Computed values

Compound & System & Theory & Remark & Result \\
\hline
gallium zinc oxide (amorphous, 5 Ga per 1 Zn) & Zn atom (bonded to 4 O; 2.22 Å from the defect) at an O vacancy (charge +2; the missing O was bonded to 2 Ga and 1 Zn; nearest metals Zn at 2.2 Å, Ga at 2.4 Å, Ga at 2.9 Å, Zn at 3.3 Å and Ga at 3.3 Å) & HSE06 on r2SCAN geometries & such values missed their lab check; a learned potential made the glass; includes a lasting rearrangement of the glass & quadrupole coupling C_Q of ⁶⁷Zn 17.7 MHz \\
amorphous In-Zn oxide (In:Zn = 5:1) & Zn atom (bonded to 5 O at 1.93 to 2.14 Å), defect-free, quenched sample 4 & r2SCAN & such values missed their lab check; a learned potential made the glass & quadrupole coupling C_Q of ⁶⁷Zn -13.0 MHz; field-gradient asymmetry η 0.54 \\